A (1 0 0) slab of aluminum antimonide (AlSb) [P4₂/mnm] (15.0 Å slab) was studied in DFT-HSE06 (remark: doubtful: it includes the strain energy of another functional's geometry), where its γ_surf equals 0.48 J/m².
A (1 1 0) slab of chalcopyrite InGaSb₂ (8.9 Å slab) was studied in DFT-PBEsol, where its γ_surf equals 0.49 J/m².
Ti_Zr× in ZrTiPd₂Cu₂Al₂ [P4̄m2] (relative to the pure elements, supercell of 32 atoms) was studied in r2SCAN+D3(BJ) (remark: doubtful: it includes the strain energy of another functional's geometry), where its formation energy equals 0.38 eV.
Within HSE06@PBE, the (11-20) surface of KO3Br [R3m] (8.9 Å film) is found to have an electron affinity χ of 1.94 eV.